DFT results

We ran r²SCAN+rVV10 on AuBiO5S (C2/m) and found that its E_form is -1.15 eV atom⁻¹.

We ran DFT (r2SCAN) on NiZrN2 (Cmcm) and found that its E_form is -0.94 eV atom⁻¹.

When O10Rh3V2 (P4_2/mnm) is calculated with r²SCAN+rVV10, the E_form is -1.69 eV atom⁻¹.

We ran DFT (r2SCAN) on MoW5 (Cmmm) and found that its E_form is 0.01 eV atom⁻¹.

We ran r²SCAN+U on CuO (P4_2/mmc) and found that its E_form is -0.80 eV atom⁻¹. Experimentally, CuO (tenorite, C2/c) has a formation enthalpy of -157.3 kJ/mol (298 K).

We ran DFT (r2SCAN) on In2SnTi (P2/m) and found that its E_form is -0.20 eV atom⁻¹.

We ran DFT (r2SCAN) on OSi2Ti5 (Immm) and found that its E_form is -1.05 eV atom⁻¹.

When BiInSe5W (C2/m) is calculated with r²SCAN+rVV10, the E_form is -0.22 eV atom⁻¹.